First-principles data

[LAK on r²SCAN geometries] amorphous In-Ga-O with In:Ga = 1:5, O atom (bonded to 1 In and 2 Ga; 2.80 Å from the defect) at an O vacancy holding one H (charge +1; as H on metal; the missing O was bonded to 1 In and 2 Ga; nearest metals Ga at 1.7 Å, In at 2.1 Å, Ga at 2.3 Å, Ga at 3.2 Å and Ga at 3.4 Å) (remark: such values missed their lab check; a learned potential made the glass): ¹⁷O C_Q = 4.93 MHz
[one-shot HSE06 on r²SCAN+rVV10 orbitals and geometries] free-standing (110)-cut membrane of rutile-structured TiO2 (P42/mnm) comprising 6 cationic layers, 2×1 cell, bare, 1 Ca_Ti + 1 V_O per 38 Å² cell, dopants in the second cation layer (remark: not checked against measurements; includes a move of the O vacancy to the surface; the k-mesh can miss a band edge): ionization energy of the surface near the dopants = 8.02 eV, ionization energy at the surface far from the dopants = 8.32 eV
[r2SCAN] amorphous Ga-Zn oxide (Ga:Zn = 1:1), O atom (bonded to 2 Ga and 1 Zn; 2.80 Å from the defect) at an O vacancy holding two H (charge 0; as two H on metals; the missing O was bonded to 2 Ga and 1 Zn; nearest metals Ga at 1.7 Å, Ga at 2.0 Å, Zn at 2.4 Å, Zn at 3.0 Å and Zn at 3.3 Å) (remark: not checked against measurements; a learned potential made the glass; with the core hole its sign may differ): initial-state O 1s binding energy relative to the average for oxygen in the defect-free film = 0.06 eV, initial-state oxygen 1s core-electron binding energy minus that of the same atom without the defect = 0.04 eV
[PBE0-D3(BJ)//ωB97X-D3(BJ)] gas-phase adduct of SnCl2 with CH3SH preceding protonolysis to Sn(CH3S)Cl and HCl, multiplicity = 1 (remark: not checked against measurements): enthalpy relative to the separated reactants at 298 K = -69.7 kJ mol⁻¹